First-principles data

r²SCAN+rVV10 with HSE06 band edges predicts that an YGa2 (10-11) contact on LaSF (001) (remark: this method failed a lab check: a barrier's change between two metals on one substrate) has an n-type Schottky barrier of -0.23 eV and a p-type Schottky barrier of 2.59 eV. r²SCAN with hybrid band edges gives a film of amorphous Ti0.9B0.1O1.95 on GaN (remark: a learned potential made the glass; this method failed a lab check: barrier for electrons) a conduction-band offset (Ti0.9B0.1O1.95 minus GaN) of 0.529 eV. r²SCAN+rVV10 gives Pt(111) on Nb2O5(110) (B-type pentoxide structure) an interfacial distance of 2.10 Å. r²SCAN+rVV10 gives the Pb (111)/1L MoSe2 contact an unrelaxed work of separation W_sep of 0.441 J m⁻², an interlayer distance of 3.313 Å, a contact work function of 3.770 eV and a vacuum level shift on adding the 2D layer of 0.508 eV.